Simulation summary

Compound	Symmetry	Case	Functional	Remark	Result
Ir	Fm-3m	free-standing 1.22 nm diameter [111] nanowire, 55 atoms per repeat	r2SCAN	not checked against measurements	excess energy with respect to bulk at 0 K 0.944 eV/atom; excess energy normalized by the nominal surface area at 0 K 3.24 J/m^2
near-interface oxygen vacancy in a-Al2O3/a-SiO2	-	d = 4.5 Å from interface 2 into a-SiO2, local coordination 2 × Si	r2SCAN	one site in one model; not converged with the cell's size; the same calculation in HSE06 missed its lab check	effective U for charge state +1 0.08 eV
anatase TiO2 with 1 Sr for Ti and 2 F for O in 16 formula units	-	lowest arrangement found, stress-free	HSE06 on r²SCAN+rVV10 geometries	the same calculation in r2SCAN+rVV10 missed its lab check; the rutile cell can't hold a distortion that may lower it; these methods wrongly put other TiO2 phases below rutile	total energy referenced to the rutile polymorph -160.0 meV per formula unit
a free-standing (10-10) film of 12 cation layers cut from α (corundum, R-3c) Al2O3	-	indexed on a 4.8 × 4.8 × 13.0 Å cell, with 6 HF taken up on each face per 62 Å² cell	r²SCAN+rVV10	not checked against measurements	average bond length d_avg of surface O coordinated to 3 metal atoms 1.84 Å; mean net Bader charge of surface O coordinated to 3 metal atoms -1.62 e; mean surface M–(μ_2-OH) distance 1.84 Å; mean Bader charge q_B of surface OH species shared by 2 metal centres -0.82 e; mean surface M–(μ_3-OH) distance 1.95 Å; mean Bader charge q_B of surface OH species shared by 3 metal centres -0.85 e
β-silicon nitride	-	Si self-interstitial, charge +3, spin 1/2, about Cs symmetry, nucleus: Si with 3 N at 1.74 to 1.93 Å and 1 Si at 2.46 Å, part of the defect and with the most spin	HSE06	-	atomic spin population (Voronoi partitioning) 0.566 electrons; site-projected net spin of s character (PAW sphere) 0.148 electrons; p-projected spin magnetization within the atom's PAW sphere 0.142 electrons; integrated d spin density inside the atomic PAW sphere 0.009 electrons
w-GaN:In with In at 50% of cation sites	-	unstressed, disorder represented by a single Ga24In24N48 quasirandom cell	r²SCAN+rVV10	-	ECN(Ga) 4.0; average first-shell bond length of Ga 1.967 Å; ECN(In) 4.0; average first-shell bond length of In 2.138 Å; ECN(N) 3.8; average first-shell bond length of N 2.033 Å
Mo3 cluster adsorbed on monolayer MoTe2	-	lowest-lying isomer found, unreacted with the support	PBEsol	the same calculation in r2SCAN+rVV10 missed its lab check; the flat form isn't level	energy per atom relative to the bulk metal 3.57 eV; average energy per atom needed to remove all atoms of the cluster from the surface to vacuum as free atoms 3.55 eV
fragmentation of adsorbed Nb(CH3)3Cl2 into Nb(CH3)2Cl2 and CH3 adspecies on Si-terminated NbSi2(10-12)	-	-	harmonic transition-state theory on RPBE//rev-vdW-DF2	-	base-10 logarithm of the reactive sticking coefficient at 300 °C -13.9
Ti-doped polar orthorhombic Hf0.5Zr0.5O2 (Pca2₁) with Ti on 6.25% of cation sites	-	epitaxial constraint: polar phase (111), biaxial strain +1%, orientation of lowest energy for this phase, 1 SQS, Hf15Zr15Ti2O64	LDA	not checked against measurements	energy difference from the polar Pca2_1 film, E − E_film(Pca2_1) 0.0 meV per formula unit
monoclinic zirconia	-	H interstitial complexed with the O self-interstitial, lowest-energy structure taken separately for each charge	HSE06	the pair may not be bound; not checked against measurements	ε(−3/−1) − E_v 4.62 eV; pressure coefficient of the (-1/-3) charge transition level with respect to the valence band edge 9 meV/GPa; ∂(E_CBM − ε(-1/-3))/∂P -13 meV/GPa
Cl substituting for Al at the Σ3 (112)[1-10] symmetric tilt grain boundary in RhAl with the CsCl structure	-	one solute per 0.87 nm² of boundary area	r2SCAN	not checked against measurements	minimum segregation energy over all sites, relative to a substitutional site in bulk RhAl (negative if bound) -1.05 eV
methylated amorphous SiO2 (a model of SiOCH), with 2.8 Si-CH3 and 1.4 OH per nm²	-	full inhibitor layer of (dimethylamino)dimethyl(octyl)silane (bound by SiMe2(nOct)(NMe2) + H* → SiC10H23* + C2H7N), 1.45 nm² cell, 0.7 molecules per nm²	r²SCAN+rVV10	one more molecule would fit; one patch of a glass that a learned potential made; the slab may have a lower form	⟨d(Si–O)⟩ for bonds to the surface 1.66 Å; average Bader charge on each molecule's largest adsorbed fragment 0.87 e; change in cell dipole moment relative to the uninhibited surface, positive with the positive end outward 0.14 e Å
freestanding rutile-type TiO2 (P42/mnm) nanosheet with (101) faces and a thickness of 6 cation layers	-	7 adsorbed H2O per face in a 2×1 cell (50 Å²)	r²SCAN+rVV10	not checked against measurements; some molecules are loosely bound and turn easily; sensitive to the arrangement of H	distance between cation planes 1 and 2, counting from the side with the higher vacuum potential 2.457 Å; distance between cation planes 2 and 3, counting from the side with the higher vacuum potential 2.502 Å; distance between cation planes 3 and 4, counting from the side with the higher vacuum potential 2.467 Å; distance between cation planes 4 and 5, counting from the side with the higher vacuum potential 2.499 Å; distance between cation planes 5 and 6, counting from the side with the higher vacuum potential 2.458 Å
amorphous 4:1:1 indium-gallium-zinc oxide	-	Zn atom (bonded to 4 O; 2.96 Å from the defect) at an O vacancy holding one H (charge +1; as H on metal; the missing O was bonded to 3 In and 1 Zn; nearest metals In at 2.0 Å, In at 2.2 Å, Zn at 2.3 Å, In at 2.4 Å and Zn at 3.2 Å)	HSE06 on r²SCAN geometries	such values missed their lab check; a learned potential made the glass	zinc-67 quadrupolar coupling C_Q -15.4 MHz
β-Ga2O3 (space group C2/m) doped with 9.5×10²⁰ cm⁻³ F substituting for 1.67% of the O	-	ordered array of neutral impurities, 3 nearest-neighbor Ga of which 1 tetrahedral, pure host's r2SCAN lattice, local symmetry C_s, spin-orbit coupling neglected	TASK on r²SCAN geometries	not checked against measurements; another form is close in energy, and other methods may prefer it	electron–dopant coupling strength (RMS matrix element × cell volume, Δk = 0.67 Å⁻¹, 1.19 eV from the CB edge) 53 eV Å³
tantalum nitride (TaN)	P-6m2	freestanding (0001) thin film (t = 0.72 nm), 5 atomic layers thick, Ta-terminated top and bottom, top side covered with 6.7 ordered Cl adatoms per nm², current in the [1-100] direction at 300 K	r2SCAN	not checked against measurements; a slightly lower magnetic state may exist; the adsorbed atoms are so close that they probably repel and overlap	G_ball/W 4.61 G₀/nm; ballistic conductance per unit area 0.495 ×10¹⁵ S/m²; per-area ballistic conductance ratio (G/A)/(G/A)_bulk 13.8; conductivity relative to bulk at the same constant relaxation time 11.0
otherwise H-saturated Si(001)(2×1) containing SB steps without rebonding	-	reaction SiH3* + H* → SiH2* + H2(g) (elimination from an adsorbed fragment; the group's H leaves with the other site's H) at two neighbouring atoms of a step's edge (Si-SiH3 and Si-H), periodic surface cell, 4.73 nm²	rev-vdW-DF2//r²SCAN+rVV10	not checked against measurements; other bonds change too; the path's product lies well above the lowest	reverse activation energy from the adsorbed products 0.26 eV
gaseous SOF⁺	-	singlet, cation of: fluorooxosulfur	ωB97X-D3(BJ)	-	harmonic vibrational frequency of mode 1 of 3 (ascending order) 470 1/cm; harmonic vibrational frequency of mode 2 of 3 (ascending order) 983 1/cm; harmonic vibrational frequency of mode 3 of 3 (ascending order) 1486 1/cm
amorphous InGaZnO4	-	O atom (bonded to 1 In, 1 Ga and 1 Zn; to 1 In, 2 Ga and 1 Zn without the defect; 2.63 Å from the defect) at an O vacancy holding one H (charge +1; as H on metal; the missing O was bonded to 1 In, 1 Ga and 1 Zn; nearest metals Zn at 2.0 Å, Ga at 2.0 Å, In at 2.5 Å, Ga at 2.7 Å and Ga at 3.1 Å)	HSE06 on r²SCAN geometries	such values missed their lab check; a learned potential made the glass; the sign means little, as η is near 1	C_Q (e²qQ/h) of ¹⁷O -3.65 MHz
O in place of one N atom 4.3 Å below the TiN(100) surface	-	-	rev-vdW-DF2	run without spin, though it may be magnetic	height h of O above the top atoms of the bare surface -4.30 Å; off-site displacement of O 0.00 Å; shortest O–Ti distance 2.17 Å; Bader charge of the oxygen atom -1.39 e; maximum host-atom displacement 0.09 Å
gas-phase reaction W(CO)5(thf) → W(CO)4(thf) + CO	-	thf: tetrahydrofuran	r²SCAN-D4//PBE0-D3(BJ)	this method missed its lab check	bond dissociation enthalpy at 298 K 173.8 kJ/mol
monoclinic hafnium oxide	P2_1/c	Ti interstitial, overall spin moment 1 μB when the defect charge is +3, 0 μB when it is +2	HISS + one-dimensional multiphonon theory with HSE06 coupling	the spin is unsure; a lower electronic state was found; other routes probably dominate; depends on where the coupling is taken; such values missed their lab check badly, and real capture can be far faster	direct multiphonon electron capture cross-section at 300 K, charge state +3 1.8e-19 cm²
gas-phase reaction GeH3Et → GeH2 + C2H6	-	-	r²SCAN-D4//PBE0-D3(BJ)	not checked against measurements	heat of reaction at 298 K (ΔH, negative if exothermic) 144.7 kJ/mol
bare Co(0001) surface	-	O atom (bonded to Mo, and to Co of the surface) of intact adsorbed MoO2Cl2, adsorption density 1.19 nm⁻²	r²SCAN on r²SCAN+rVV10 geometries	partly dissociated, with a bond stretched by over 18%; at best metastable, as a reacted form is lower	net Bader charge of the oxygen atom in the ground state -0.89 e; QTAIM charge of O in the presence of the core hole, including the hole's charge -0.66 e; increase in the adsorbate's Bader electron population with the core hole (an overestimate of the charge transfer) 0.89
Mo-doped Cu(110) (one substitutional dopant, site 2.5 Å below the surface)	-	-	r²SCAN+rVV10 on rescaled rev-vdW-DF2 geometries	the same calculation in rev-vdW-DF2 missed its lab check on pure metals	formation energy of substitutional Mo on the Cu site (referenced to the elemental solids) 1.88 eV; energy of segregation from the corresponding site 3.7 Å deep to this site (negative if favorable) -0.01 eV
Si3Ge (P-4m2) doped with phosphorus to 1.5×10²¹ atoms/cm³ (occupying 12.5% of the Ge sites)	-	periodically doped ordered alloy, neutral impurities, r2SCAN cell parameters from before doping, excluding SOC	r2SCAN	not checked against measurements	energy of the conduction valley at 0.33 of the way from Γ to Z relative to the band edge (undoped host) 0.189 eV; change on doping in the energy of the conduction valley at 0.33 of the way from Γ to Z relative to the band edge 0.032 eV
reaction AsCl2(SH)(g) + e⁻ → AsCl(SH)⁺(g) + Cl⁻(g) + e⁻	-	-	B2GP-PLYP-D3(BJ)//ωB97X-D3(BJ)	not checked against measurements	thermochemical threshold at 0 K 7.50 eV
gaseous As(NCO)3	-	name: tris(isocyanato)arsine	ωB97M-V//ωB97X-D3(BJ)	-	As 4p weight in the excess-electron MO of the relaxed anion 73 %; N 2p weight in the excess-electron MO of the relaxed anion 11 %; O 2p weight in the excess-electron MO of the relaxed anion 9 %; C 2p weight in the excess-electron MO of the relaxed anion 6 %; rms radius of the added electron's orbital at the anion equilibrium geometry 2.1 Å
substitutional Zn on the Ge site in a freestanding puckered GeS monolayer	-	-	HSE06	such sites, shapes and spins missed their lab check	μ_spin, net, at charge -2 0.0 μB; d_min(Zn–S) in charge state -2 2.27 Å; Bader charge of the Zn atom in charge state -2 0.79 e
a single Rh adatom at a B step (with a triangular microfacet), with Co in every second site of its edge, of Rh(111)	-	-	transition-state theory on RPBE with PBEsol's prefactor	the same calculation in r2SCAN+rVV10 missed its lab check on barriers; the added element's arrangement is assumed	per-path rate constant for interlayer hopping down the step at 25 °C 20000 s⁻¹; per-path rate constant for interlayer hopping down the step at 100 °C 800000 s⁻¹; per-path rate constant for interlayer hopping down the step at 250 °C 5.3e+07 s⁻¹; per-path rate constant for interlayer hopping down the step at 400 °C 5.4e+08 s⁻¹
gaseous GeOI	-	name: iodooxogermanium	ωB97M-V//ωB97X-D3(BJ)	-	I 5p weight in the excess-electron MO of the relaxed anion 46 %; O 2p weight in the excess-electron MO of the relaxed anion 30 %; Ge 4s weight in the excess-electron MO of the relaxed anion 13 %; Ge 4p weight in the excess-electron MO of the relaxed anion 8 %; rms radius of the added electron's orbital at the anion equilibrium geometry 2.3 Å
Mo(110)-(2×1) with 0.5 ML of O in threefold hollow sites	-	F atom (bonded to H, and to Mo of the surface; donating an H bond to O) of intact adsorbed HF, adsorption density 0.89 nm⁻²	RPBE ΔSCF on r²SCAN+rVV10 geometries	its lab check passed, but had no case like this; at best metastable, as a reacted form is lower	E_B(F 1s) (E_F = 0, calibrated to one experimental line) 686.02 eV